First-principles data

With r²SCAN+rVV10, we obtain for NiCrTe4 (C2/m) a maximum local magnetic moment of 2.94 μ_B, a saturation magnetization of 0.00 T, a Fermi-level spin polarization magnitude of 0.00 % and an energy change from FM to the most stable non-FM ordering of -31 meV per magnetic atom.